According to DFT (r2SCAN), CaAg4Ga2 (space group R-3m) has a reflectance (450 nm) of 68 %, a reflectance (550 nm) of 81 %, a reflectance (633 nm) of 84 % and a reflectance (650 nm) of 84 %.